Compound, Case, Functional, Shortest H-Si distance [Å], Shortest H-Ti distance [Å], Bader charge of the H solute [e], "Expansion normal to the boundary, relative to the clean one [Å]"
interstitially H-doped (113) twin boundary of C54-TiSi2, "2.79 solute atoms nm⁻², cell setting with a shortest and c longest", DFT (r2SCAN), 1.81, 1.84, -0.61, 0.03